Calculations on rocksalt calcium sulphide (ε_biax = -1.5% in the (001) plane) with PBE+D3 yield a hole effective mass (harmonic mean over directions) of 0.485 m_0, a total energy per atom referenced to zero strain of 4.963 meV/atom and an average of the two in-plane principal stresses (tension taken as positive) of -2.405 GPa.
Calculations on Ca2PF (P-3m1) with DFT-PBE (remark: doubtful) yield a hole effective mass (harmonic mean over directions) of 0.534 m_0.
Calculations on ScIn4Al3N8 (Pm) with mBJ yield a hole effective mass (harmonic mean over directions) of 0.852 m_0.
Calculations on Ge8S2Se3Te3 (Pmm2) with RPBE (remark: doubtful) yield a hole effective mass (harmonic mean over directions) of 0.128 m_0.